{"compound": "Sc2MnGeTe5", "space_group": "P3m1", "system": "neutral Te monovacancy (site 3 of 5), 36-atom supercell", "method": "rev-vdW-DF2", "mean outward shift of the defect site's first shell of neighbours [Å]": 0.036, "largest shift of a host atom [Å]": 0.122}
{"compound": "Fe3CoNi8", "space_group": "P2/m", "system": "neutral Fe antisite on the Ni site (site 2 of 5), 24-atom supercell", "method": "DFT (LDA)", "mean outward shift of the defect site's first shell of neighbours [Å]": 0.002, "largest shift of a host atom [Å]": 0.013}
{"compound": "B2 CoAl", "space_group": "Pm-3m", "system": "neutral Al vacancy, 32-atom cell", "method": "DFT-PBEsol", "mean outward shift of the defect site's first shell of neighbours [Å]": -0.014, "largest shift of a host atom [Å]": 0.038}
{"compound": "Mo2CuNiAl8", "space_group": "P4/mmm", "system": "neutral Ni antisite on the Mo site (next to 8 Al and 2 Cu), 24-atom supercell", "method": "DFT-PBEsol", "mean outward shift of the defect site's first shell of neighbours [Å]": -0.027, "largest shift of a host atom [Å]": 0.062}
{"compound": "In2GaPAs2", "space_group": "P1", "system": "neutral Ga vacancy (next to 4 As), 24-atom cell", "method": "DFT-PBE", "mean outward shift of the defect site's first shell of neighbours [Å]": -0.160, "largest shift of a host atom [Å]": 0.429}
{"compound": "Ag6ZnSn", "space_group": "Pmm2", "system": "neutral Sn-on-Zn antisite, 32-atom cell", "method": "DFT-PBEsol", "mean outward shift of the defect site's first shell of neighbours [Å]": 0.059, "largest shift of a host atom [Å]": 0.071}
{"compound": "W2MoSi6", "space_group": "C222", "system": "neutral Si antisite on the Mo site, 36-atom supercell", "method": "DFT-PBE", "mean outward shift of the defect site's first shell of neighbours [Å]": -0.012, "largest shift of a host atom [Å]": 0.050}
{"compound": "sudburyite (PdSb)", "space_group": "P63/mmc", "system": "neutral Pd vacancy, 32-atom cell", "method": "DFT-PBEsol", "mean outward shift of the defect site's first shell of neighbours [Å]": -0.058, "largest shift of a host atom [Å]": 0.123}